Crystal	Symmetry	Case	Theory	Remark	Result	measured
HfZrO4	Pc	-	DFT (PBEsol)	-	calculated max. energy gap near E_F 3.931 eV; calculated E_gap (HOMO-LUMO) 3.931 eV	-
MgTe	-	(110)-oriented film, ~12 Å thick, outermost Te replaced by S	PW91	-	electron affinity χ 3.7 eV	-
2H-MoSe₂	#194	-	HSE06@PBE	-	calculated max. energy gap near E_F 1.190 eV; calculated E_gap (HOMO-LUMO) 1.190 eV	band gap 1.1 eV (n-type)
In₃Ga₂AlSb₆	#156	Pb-for-In substitution (site 3 of 3), 1-in-9 replacement	DFT (PBEsol)	doubtful	energy of substitution 0.8 eV	-
In₂CTe	#160	Sb-for-Te substitution, 1-in-7 replacement	DFT (PBEsol)	-	energy of substitution 0.9 eV	-
InGaS₂	#186	nanosheet, 1-layer-thick film	r2SCAN+D3(BJ)	-	enthalpy of formation -0.7 eV atom⁻¹	-
CdZn₂O₃	#186	neutral O vacancy defect (next to 1 Cd and 3 Zn), vs. pure elements, 36 atoms/cell	PBE+D3	doubtful: it includes the strain energy of another functional's geometry	formation energy E_f 3.1 eV	-
IrPtSi₂	#31	-	DFT (PBE)	doubtful: it includes the strain energy of another functional's geometry	enthalpy of formation -0.7 eV atom⁻¹	-
CuSnO₂	#99	nanosheet, 1-layer-thick film	r2SCAN meta-GGA	doubtful: it includes the strain energy of another functional's geometry	enthalpy of formation -0.9 eV atom⁻¹	-
YSc₂N₃	#47	Mg-for-Y substitution, 1-in-4 replacement	DFT (PBEsol)	-	energy of substitution 2.9 eV	-
Rb4AlGa3O8	P-4m2	-	DFT (PBE)	-	conduction-band effective mass 0.35 m_0	-
MgCdCl₄	#13	-	PBE+D3(BJ)	-	volume per atom 23 Å³ per atom	-
Sn2TeSe	-	sheet	DFT (PBE)	-	electron affinity χ 3.4 eV	-
SnGeSi₆O₁₆	#5	-	DFT (PBEsol)	-	conduction-band effective mass 0.86 m_0	-
wurtzite GaN	-	neutral Ga vacancy defect, in the nitrogen-rich limit, using a cell of 36 atoms	r2SCAN meta-GGA	doubtful: it includes the strain energy of another functional's geometry	formation energy E_f 5.9 eV	-
HfZrGe₂O₈	#5	neutral O vacancy defect (site 2 of 2), vs. pure elements, 24 atoms/cell	PW91	doubtful: it includes the strain energy of another functional's geometry	formation energy E_f 3.6 eV	-